Computed values

[DFT (LDA)] tetragonal InFe₂Hf in P4/mmm, no. 123, lattice fixed to that of TiFe₂In: net spin moment = 0.15 μ_B/atom
[DFT-r2SCAN] Ca5Cd4Sn in P4/mmm, on the lattice of Ca5In4Sn: calculated bandgap energy = 0.00 eV
[DFT-r2SCAN] tetragonal CuMgBa in P4/nmm, no. 129, biaxially strained by -1% in the (001) plane: electronic density of states near the Fermi level (within about 0.2 eV) = 0.710 states/eV per atom, average in-plane stress (tensile positive) = -0.413 GPa
[PET-OMat-S (machine-learned potential)] CdZn2HgSe3Te in Cc: average volume per atom = 28.4 Å³ per atom